According to HSE, a (100)-oriented MnW4 surface [I4/m, No. 87] (3.4 Å film) (remark: doubtful: it includes the strain energy of another functional's geometry) has a surface energy per unit area of 3.15 J/m². At the r²SCAN level, Ag substituting for Pd in AlAu4Pd [Amm2, No. 38] (1 in 6) shows a density of states within about 0.4 eV of the Fermi energy of 0.320 states/eV per atom. At the GGA-PBEsol level, a (101)-oriented Nb5Te4 surface [I4/m, No. 87] (3.4 Å film) shows a surface energy per unit area of 1.26 J/m². At the v2-sregTM level, Al2AgTi [I-4m2, No. 119] shows a density of states within about 0.4 eV of the Fermi energy of 0.793 states/eV per atom. According to SevenNet-l3i5 (machine-learned potential), a neutral Ir monovacancy (site 1 of 3) in InIr4Sr2Ge3 [P-4m2, No. 115] (30-atom cell, from the pure elements) has a formation enthalpy of 0.82 eV. According to r2SCAN+rVV10, an atomically thin sheet of GeBi2S4 [R-3m, No. 166] (2 layers) has a mean nearest-neighbour (NN) spacing of 2.720 angstrom, a thickness d from the bottommost to the topmost atom of 22.30 angstrom and an average interlayer distance d of 12.56 angstrom. According to r²SCAN, Mo substituting for Nb in Nb2GaC MAX phase [P63/mmc] (1 in 16) has a density of states within about 0.4 eV of the Fermi energy of 0.392 states/eV per atom. According to r²SCAN, Pd substituting for Ag (next to 5 Ag, 4 Au and 3 In) in Au2Ag3In2 [C2/m] (1 in 12) has a density of states within about 0.4 eV of the Fermi energy of 0.261 states/eV per atom. According to r²SCAN, vanadium substituting for Zn in ordered Hg0.6Zn0.4Te [Cm, No. 8] (1 in 6) has a lattice parameter a of 7.830 angstrom, a b-axis lattice constant of 22.52 angstrom, a unit-cell edge length c of 4.555 angstrom, a mean distance between the dopant and its 4 nearest neighbours of 2.719 angstrom and a volumetric strain based on volume per atom of 0.624 %. At the HSE level, V2La3N6 [I4/mmm, No. 139] (remark: doubtful: it includes the strain energy of another functional's geometry) shows a formation energy per atom of -1.39 eV per atom. According to GGA-PBEsol, Cd substituting for Pd (site 2 of 3) in Pd12Sr [Immm, No. 71] (1 in 24) (remark: doubtful: it relaxed to a cell whose proportions differ from the given one's by over 8%) has an energy of substitution of -1.27 eV. According to r2SCAN-L, AgCrTe2 [R-3m] has a magnetic moment per atom of 0.75 Bohr magnetons per atom. According to GGA-PBEsol, a (110)-oriented Ni2ScSb surface [Fm-3m, No. 225] (4.4 Å film) has a work function Φ of 3.70 eV. At the HSE level, Sb substituting for Sn in SnGa5Sr3Ba2 [P-6m2, No. 187] (1 in 4) (remark: doubtful) shows a density of states within about 0.4 eV of the Fermi energy of 0.220 states/eV per atom. At the r2SCAN+D4 level, As substituting for S in LuLiS2 [R-3m, No. 166] (1 in 14) shows a total magnetic moment per cell of 1 μB and a highest spin moment of any atom of 0.465 μB. According to r²SCAN, Pb2Co25 [Immm, No. 71] (close pair) has a minimum distance between the two lead atoms of 2.848 angstrom. At the r2SCAN+D3(BJ)-ATM level, a neutral Nb-on-Te antisite in NbTeBr3 [P2/c] (40-atom cell) shows a total magnetic moment per cell of 1 μB and a highest spin moment of any atom of 0.733 μB. At the BEEF-vdW level, a neutral Ga antisite on the Cr site (6-fold site) in GaCr3C2 [P6_3/mmc, No. 194] (48-atom cell, from the pure elements) (remark: doubtful: it includes the strain energy of another functional's geometry) shows a formation enthalpy of 2.91 eV. At the GGA-PBEsol level, a neutral Ag antisite on the Ir site in Zn5Ag2Ir [C2/m, No. 12] (32-atom cell) shows a density of states within about 0.4 eV of the Fermi energy of 0.290 states/eV per atom. According to rigid-ion Morse (force field), NiCoCa4O6 [C2/m, No. 12] (remark: doubtful: it relaxed to a cell whose proportions differ from the given one's by over 8%) has a B_0 of 113 GPa. At the GGA-PBEsol level, the (100) surface of Sr4Bi2O [I4mm] (7.5 Å film) shows a work function Φ of 3.12 eV. At the HSE level, AlTlCu2S4 [I-4, No. 82] shows an electron band mass of 0.20 m_e. According to HSE06+D3, ordered Hf0.25Zr0.75S2 [R-3m, No. 166] has a theoretical electronic band gap of 1.74 eV. At the optB88-vdW level, Ga2CuAuAg [Fmm2, No. 42] shows a theoretical electronic band gap of 0.00 eV.